| crystal | case | theory | net magnetization [μB per atom] |
|---|---|---|---|
| intermetallic VFeGa | (110)-oriented film, about 10 Å thick, with Al for the outermost Ga | PBEsol | 0.13 |